DFT (PBEsol) run on Li3V2Sb4 (space group P63/mmc) finished: energy of formation = -0.28 eV/atom
HSE06 hybrid DFT run on hexagonal ErInO3 finished: energy of formation = -2.70 eV/atom
r2SCAN meta-GGA run on Mg2 Nb2 O7 (space group P21/c, no. 14) finished: energy of formation = -2.95 eV/atom
rev-vdW-DF2 run on Bi3 In1 S6 (space group R3m, no. 160) finished: energy of formation = -0.44 eV/atom